With DFT (r2SCAN), we obtain for double perovskite Sr2MnMoO6 (space group P21/c, No. 14) an energy of formation of -2.68 eV/atom.
With QSGW with the vertex, we obtain for Pb2Ti3O8 (space group C2/m, No. 12) a band gap by QSGW with the vertex of 3.43 eV and a least direct gap by QSGW with the vertex of 3.59 eV.
Calculations on Y6N5 (space group C2/m) with DFT (r2SCAN) yield an adsorption energy of H by r2SCAN of -0.94 eV, an adsorption energy of N by r2SCAN of -3.58 eV and an adsorption energy of H less that of N by r2SCAN of 2.636 eV.
Calculations on Mg8Sn7BAs16 (space group I-4) with HSEsol yield a volume of 25.8 Å³/atom.
With a constant relaxation time in r2SCAN with spin-orbit coupling, we obtain for FeSbSe (space group P21/c) (temperature: 300, doping: 20) a Seebeck coefficient with 10²⁰ electrons per cm³ at 300 K from the bands alone of -336 μV/K and a Seebeck coefficient with 10²⁰ holes per cm³ at 300 K from the bands alone of 274 μV/K.
With DFT (r2SCAN), we obtain for Cu2Ga2Te3Se (space group C2, No. 5) a theoretical band gap of 0.63 eV.
Calculations on Cu2PSe3 (space group Imm2) with DFT (r2SCAN) yield a shear modulus of 28 GPa and a Young's modulus of 73 GPa.
With DFT (r2SCAN), we obtain for the (10-1) Sc3SbSe2 surface (space group C2/c, No. 15) a surface energy of 0.47 J/m2.